Computed values

## Ba3O2Cl in C2/m, #12
r2SCAN+rVV10 results
net spin moment: 0.00 μB/atom

## YScAs in I4/mmm
r2SCAN meta-GGA results
Curie point: 243 K
mean-field transition temperature TMF: 510 K
ΘCW: 510 K

## NiV2Se4 in P-3m1, #164
r2SCAN meta-GGA results
Néel point: 344 K
mean-field transition temperature TMF: 497 K
ΘCW: -159 K
energy width of the spin-wave spectrum: 222 meV

## BaPt2In2 in I4/mmm
r2SCAN meta-GGA results
principal EFG component Vzz at the Pt site: 18.6 ×10²¹ V/m²
(Vxx − Vyy)/Vzz at the Pt site: 0.00

## Ba2Au3ZnGa4 in P-4m2, #115
r2SCAN meta-GGA results
remark: metallic, and in good metals electrons carry most of the heat
bulk-to-shear modulus ratio: 3.72
speed of longitudinal sound waves: 3.16 km/s
shear wave velocity: 1.41 km/s
mean acoustic wave velocity: 1.59 km/s
Debye temperature θD: 167 K
minimum phonon thermal conductivity: 0.42 W/(m·K)

## ZnTaNbO6 in P2_12_12, #18
r2SCAN meta-GGA results
one-dimensional rms displacement of Zn atoms at 298 K: 0.079 Å
one-dimensional rms displacement of Ta atoms at 298 K: 0.058 Å
one-dimensional rms displacement of Nb atoms at 298 K: 0.060 Å
one-dimensional rms displacement of O atoms at 298 K: 0.076 Å

## TiNb2O7 in Cm
r2SCAN with spin–orbit coupling results
remark: The holes are so heavy that they may hop rather than move in bands, which the calculation assumes
thermopower S (undoped, best-conducting direction, 900 K): -724 μV/K
undoped Seebeck coefficient along the second-best conducting direction at 900 K: -1083 μV/K
intrinsic Seebeck coefficient along the least conductive principal axis at 900 K: -1055 μV/K

## C5H3Cl2HgI2N in C2/c, #15
r2SCAN+rVV10 results
principal EFG component Vzz at the Hg site: -40.2 ×10²¹ V/m²
(Vxx − Vyy)/Vzz at the Hg site: 0.47
Hg quadrupolar coupling constant CQ (absolute value): 376 MHz
highest zero-field quadrupole resonance frequency of the Hg nuclei: 195 MHz

## Cu2HgSnSe2S2 in C2, #5
r2SCAN meta-GGA results
rms vibrational amplitude of Cu in the a direction at 298 K: 0.141 Å
root mean square displacement (RMSD) of Cu along the crystallographic b axis at 298 K: 0.137 Å
rms thermal displacement of Cu atoms parallel to c at 298 K: 0.137 Å
rms vibrational amplitude of Hg in the a direction at 298 K: 0.145 Å
root mean square displacement (RMSD) of Hg along the crystallographic b axis at 298 K: 0.152 Å
rms thermal displacement of Hg atoms parallel to c at 298 K: 0.152 Å

## Cs4U3S10 in Cmcm, #63
r2SCAN+rVV10 results
distance between the nearest uranium and sulfur atoms: 2.44 Å
distance between the nearest cesium and sulfur atoms: 3.54 Å

## EuAl2S4 in Cccm
r2SCAN+U results
ΘCW: -0.35 K

## BaAg2PdF6 in C2/m, #12, hydrogen interstitial defect, in the growth that favours it most
r2SCAN with HSE06 band edges results
charge-state +1 formation energy (EF at the VB maximum): -0.68 eV